compound & symmetry & theory & formation energy from the elements [eV/atom] \\
\hline
tetragonal Ba$_{4}$Ge & I4/m & r2SCAN+SOC & -0.31 \\
trigonal Co$_{8}$PtIr & P3m1 & PBEsol & 0.06 \\